* Ca2Ga4Pd3Pt in No. 21, Si dopant on a Ga site (SiGa) (site 2 of 3), site fraction 1/12: PET-OMat-S (machine-learned potential) substitution energy 0.18 eV
* IMo3S3 in No. 148, Br dopant on an I site (BrI), site fraction 1/4: r2SCAN+SOC substitution energy -0.52 eV
* Hf2NbTe8Ti in No. 1, P dopant on a Te site (PTe) (site 8 of 8), site fraction 1/16: rev-vdW-DF2 substitution energy 0.21 eV
* Al6C3N2 in No. 166, Se dopant on a N site (SeN), site fraction 1/8: HSE06 hybrid DFT substitution energy 3.25 eV
* Rh2RuZr3 in No. 164, Hf dopant on a Zr site (HfZr) (next to 5 Rh and 3 Ru), site fraction 1/18: SevenNet-0 (machine-learned potential) substitution energy -0.31 eV
* PdTl2F6 in P-3m1, Pb substituting for Tl, 1 in 6: DFT (PBEsol) substitution energy -0.71 eV
* kesterite-type copper zinc tin sulfide, Si dopant on a Zn site (SiZn), site fraction 1/4: DFT (PBEsol) (remark: doubtful) substitution energy 1.88 eV
* C2HfS2Sc3 in No. 156, Te dopant on a S site (TeS) (next to 3 Hf and 3 Sc), site fraction 1/8: OFR2 (remark: doubtful: it includes the strain energy of another functional's geometry) substitution energy 2.76 eV
* Hg2Zn4S3Se3 in P1, Mg substituting for Zn (site 2 of 4), 1 in 8: r2SCAN+D3(BJ) (remark: doubtful: it includes the strain energy of another functional's geometry) substitution energy -1.36 eV
* HfGe4SiN8 in R3m, O substituting for N (next to 1 Si), 1 in 32: HSE06 hybrid DFT (remark: doubtful: it includes the strain energy of another functional's geometry) substitution energy -1.73 eV
* ordered Ba2AsCl0.5I0.5 in No. 10, Br dopant on a Cl site (BrCl), site fraction 1/4: AM05 (remark: doubtful: it includes the strain energy of another functional's geometry) substitution energy 0.17 eV
* dizirconium silicide in No. 140, Co dopant on a Si site (CoSi), site fraction 1/8: HSE06 hybrid DFT substitution energy 3.38 eV
* Hf3N8NbZr3 in No. 166, W dopant on a Zr site (WZr), site fraction 1/6: DFT (PBEsol) substitution energy 3.44 eV
* BiCoLa2Zn in No. 123, Au dopant on a Zn site (AuZn), site fraction 1/6: DFT (PBEsol) substitution energy 0.10 eV
* CaAl2O4 in P21/m, Rh substituting for Ca, 1 in 4: r2SCAN+rVV10 substitution energy 7.63 eV
* Au2Cu13 in P-1, Ag substituting for Au, 1 in 4: r2SCAN+SOC (remark: doubtful: it includes the strain energy of another functional's geometry) substitution energy 0.50 eV
* SnVW in No. 139, Ti dopant on a vanadium site (Ti_V), site fraction 1/10: HSE06 hybrid DFT substitution energy -0.14 eV
* Al13Ba7 in No. 164, Hg dopant on an Al site (HgAl) (11-fold site), site fraction 1/26: HSE06 hybrid DFT substitution energy -0.13 eV
* ordered GaP0.5As0.25Sb0.25 in No. 6, Si dopant on an As site (SiAs), site fraction 1/4: DFT (PBEsol) (remark: doubtful) substitution energy 0.91 eV
* FeN2 in Pnnm, Zn substituting for Fe, 1 in 8: HSE06 hybrid DFT substitution energy 0.42 eV
* Pb7S4Se3 in No. 12, As dopant on a Se site (AsSe) (site 2 of 2), site fraction 1/9: DFT (PBEsol) substitution energy 1.70 eV
* yttrium tetraboride in No. 127, Ag dopant on an Y site (AgY), site fraction 1/8: r2SCAN+SOC substitution energy 4.88 eV
* Al2NbRhRu2 in No. 99, Au dopant on a Ru site (AuRu) (8-fold site), site fraction 1/8: HSE06 hybrid DFT (remark: doubtful) substitution energy 1.26 eV
* ordered Ba2SeI0.5Br0.5 in No. 10, Te dopant on a Se site (TeSe) (site 2 of 2), site fraction 1/8: DFT (PBEsol) substitution energy 0.75 eV